DFT results

With PET-MAD-S 1.6 (machine-learned potential), we obtain for intermetallic Ti3Pd2 [I4/mmm, No. 139] a ΔH_f of -0.4 eV/atom.